DFT results

At the r²SCAN level, CoCuO₈P₂ (space group P2₁/m) shows a nearest-neighbour P–O distance of 1.50 angstrom, a nearest-neighbour Cu–O distance of 1.80 angstrom and a nearest-neighbour Co–O distance of 1.91 angstrom.
According to r²SCAN, a (001)-oriented surface of ordered Na₀.₅Li₁.₅Ge (space group Pnma) (terminated by half a plane of Na over Li) has a vacuum work function of 2.70 eV.
At the r²SCAN+rVV10 level, a (011̄2)-oriented surface of Ge₃La₈Se₅ (space group R3̄m) (terminated by La₄Ge₂Se₂ over La₄GeSe₃) shows a vacuum work function of 3.13 eV.
At the r²SCAN level, a (110)-oriented surface of NNi₈ (space group Fm3̄m) (terminated by half a plane of Ni over Ni₄N) shows a vacuum work function of 4.50 eV.